DFT results

* N2 S1 Se1 Sr5 [No. 8]: DFT-r2SCAN average volume per atom 26 Å^3/atom
* As2 Cs4 K1 Rb1 [No. 187]: DFT-PBEsol average volume per atom 43 Å^3/atom